tetragonal Ni2CoAl3 (P4/mmm, no. 123) was studied in HSE06 (remark: doubtful: it includes the strain energy of another functional's geometry), where its enthalpy of formation equals -0.6 eV per atom.
WNi2Si3 (R3m) was studied in PET-OMat-S (machine-learned potential), where its enthalpy of formation equals -0.1 eV per atom.
Within PBEsol, monoclinic Mn7In2O6 (C2/m, no. 12) is found to have an enthalpy of formation of -1.0 eV per atom.
Within r2SCAN, orthorhombic Sr2Au2Bi (Immm, no. 71) is found to have an enthalpy of formation of -0.8 eV per atom.